Calculated properties

- an O vacancy near the interface of amorphous ZrO2 on amorphous Al2O3, 3.1 Å into the amorphous ZrO2 from interface 2, at a site bonded to 2 Zr: TASK (remark: one site in one model; the glass itself may hold the carrier; not converged with the cell's size; the same calculation in HSE06 missed its lab check) (+1/0) charge transition level above the VBM of amorphous ZrO2 4.17 eV
- interstitial H atom in the vicinity of the a-ZrO2/a-SiO2 interface, host a-SiO2, depth from interface 1: 1.3 Å, bonded neighbors: 1 O at q = +1, 1 Si at q = -1: TASK (remark: one site in one model; a metastable level in HSE06; the H stays a proton, with its electrons on the stack's own atoms; its depth differs with its charge; the same calculation in HSE06 missed its lab check) (0/-1) charge transition level above the VBM of amorphous ZrO2 1.42 eV